Calculated properties

r2SCAN+rVV10 gives the etch step (*O)2SiCl2 + HCl(g) + H2O(g) → (*O)SiCl3 + *OH + H2O(g) (HCl breaking the Si-O back bond, with H2O as the proton's relay; once the site has reacted with 1 HCl) on α-cristobalite SiO2(101) with 4.9 single silanols per nm² (1.63 nm² cell) a change in outward dipole moment per cell after the reaction step and removal of any gaseous product, relative to the surface before the step of 0.20 e Å.